amorphous In-Ga-Zn-O (In:Ga:Zn = 2:1:3), O atom (bonded to 1 In and 3 Zn; 3.32 Å from the defect) at an O vacancy (charge 0; the missing O was bonded to 1 In, 1 Ga and 2 Zn; nearest metals Zn at 1.6 Å, Zn at 1.6 Å, In at 2.0 Å, Ga at 2.3 Å and Zn at 3.3 Å) | LAK on r²SCAN geometries (remark: such values missed their lab check; a learned potential made the glass; the sign means little, as η is near 1) | quadrupole coupling C_Q of ¹⁷O 2.26 MHz